DFT results

(0001)-oriented wurtzite-type ZnO between W-terminated WN(0001) electrodes at zero bias, 8 cation planes thick, NiAs-type WN strained to fit the film, single domain by r2SCAN+rVV10 (remark: not checked against measurements) => mean out-of-plane polar shift between the cation and anion sublattices in the bulk 0.63 Å
short-circuited Cr(111)/ZrO$_{2}$(111)/Cr(111) capacitor with the film in the ferroelectric Pca2_1 phase, 6 cation layers in the film, Cr (bcc, Im-3m) strained to the film's in-plane lattice, sharp-interface monodomain model, P defined with respect to cubic fluorite by r2SCAN+rVV10 (remark: not checked against measurements) => mean out-of-plane polar shift between the cation and anion sublattices in the bulk 0.17 Å
shorted capacitor of polar (Pca21) Hf0.5Zr0.5O2 (001) on Ti-ended TiN(111) and under Pd(111), 8 cation planes thick, ordered alloy, rock-salt TiN and fcc Pd strained to fit the film, abrupt single-domain model, polarization counted from cubic fluorite, polarized away from the top interface by r2SCAN+rVV10 (remark: not checked against measurements; the film became distorted at an interface) => mean out-of-plane polar shift between the cation and anion sublattices in the bulk 0.29 Å
ferroelectric o-phase (Pca21) Hf$_{0.5}$Zr$_{0.5}$O$_{2}$ (001) layer between two grounded N-terminated TiN (111) contacts, 8 cation planes thick, ordered alloy, rock-salt TiN strained to fit the film, abrupt single-domain model, polarization counted from cubic fluorite, with 1/2 O added and 1/2 H added for each outermost cation at its top interface, polarized away from the top interface by r2SCAN+rVV10 (remark: not checked against measurements) => mean out-of-plane polar shift between the cation and anion sublattices in the bulk 0.29 Å
a shorted capacitor of wurtzite Al0.75Y0.25N (0001) between Zr(0001) electrodes, 8 cation planes thick, ordered alloy with zigzag chains of the rarer cation, hcp Zr strained to fit the film, single domain by r2SCAN+rVV10 (remark: not checked against measurements) => mean out-of-plane polar shift between the cation and anion sublattices in the bulk 0.57 Å